Crystal, Space group, Functional, D_calc [g/cc], Energy above the convex hull of competing phases [meV/atom]
FeScNb₂O₈, P2/c, r²SCAN+U, 5.09, 0
Au2IBr, R3, optB86b-vdW, 7.37, 104